Calculated properties

compound & system & method & remark & Zn 1s binding energy shift in the initial-state approximation, relative to the Zn mean in the pristine film [eV] & initial-state contribution to the Zn 1s binding energy shift, referenced to the same atom with no defect present [eV] \\
\hline
amorphous InZnO_x (In/Zn = 1/5) & Zn atom (bonded to 4 O; 3.71 Å from the defect) at an O vacancy (charge 0; the missing O was bonded to 4 Zn; nearest metals Zn at 1.4 Å, Zn at 1.7 Å, Zn at 2.1 Å, Zn at 2.5 Å and Zn at 3.6 Å) & r2SCAN & not checked against measurements; a learned potential made the glass; with the core hole its sign may differ & 0.29 & 0.22 \\
amorphous InGaZnO4 with a low mass density of 4.75 g cm⁻³ & Zn atom (bonded to 3 O; 3.28 Å from the defect) at an O vacancy (charge +2; the missing O was bonded to 1 In and 2 Ga; nearest metals In at 2.5 Å, Ga at 2.6 Å, Ga at 2.8 Å, Zn at 3.3 Å and Zn at 3.3 Å) & r2SCAN & not checked against measurements; a learned potential made the glass; without the cell's charged background, about 0.2 eV higher per unit of positive charge; with the core hole its sign may differ & 1.01 & 0.18 \\
a-In–Ga–Zn–O with cation ratio In:Ga:Zn = 2:1:3 & Zn atom (bonded to 5 O; 3.71 Å from the defect) at an O vacancy (charge 0; the missing O was bonded to 2 In and 2 Zn; nearest metals Zn at 1.6 Å, In at 1.7 Å, In at 2.4 Å, Zn at 2.4 Å and Zn at 3.7 Å) & r2SCAN & not checked against measurements; a learned potential made the glass; with the core hole its sign may differ & -0.20 & -0.05 \\
amorphous In-Ga-Zn oxide (In:Ga:Zn = 3:1:2) & Zn atom (bonded to 4 O and 1 H; to 4 O without the defect; 2.16 Å from the defect) at interstitial H (charge -1; as H on metal; nearest metals Ga at 1.7 Å, In at 1.9 Å, Zn at 2.2 Å, Ga at 3.0 Å and In at 3.4 Å) & r2SCAN & not checked against measurements; a learned potential made the glass; the structure isn't a minimum in HSE06; usually not the lowest form at this charge; without the cell's charged background, about 0.2 eV higher per unit of positive charge; with the core hole its sign may differ & 0.15 & 0.12 \\
amorphous InZnO_x (In/Zn = 1/3) & Zn atom (neighbours O at 1.93, 1.95, 1.97 and 2.16 Å; nearest metal Zn at 2.98 Å; 2.23 Å from the defect) at interstitial H (charge +1; as a hydroxyl; nearest metals Zn at 2.2 Å, Zn at 2.3 Å, In at 2.7 Å, In at 2.8 Å and Zn at 2.9 Å) & r2SCAN & not checked against measurements; a learned potential made the glass; without the cell's charged background, about 0.2 eV higher per unit of positive charge; with the core hole its sign may differ & 0.01 & 0.34 \\